Computed values

| compound | system | method | remark | initial-state O 1s binding-energy shift (relative to its element's mean in the defect-free film) [eV] | initial-state O 1s binding-energy shift (relative to the same atom without the defect) [eV] |
|---|---|---|---|---|---|
| amorphous InGaZnO4 | O atom (bonded to 1 In, 2 Ga and 1 Zn; to 1 In and 2 Ga without the defect; 2.91 Å from the defect) at interstitial H (charge -1; as H on metal; nearest metals Zn at 1.7 Å, In at 1.9 Å, Zn at 2.7 Å, In at 2.9 Å and Ga at 3.3 Å) | DFT (r2SCAN) | not checked against measurements; a learned potential made the glass; usually not the lowest form at this charge; includes a lasting rearrangement of the glass; without the cell's charged background, about 0.2 eV higher per unit of positive charge; with the core hole its sign may differ | 0.20 | 0.16 |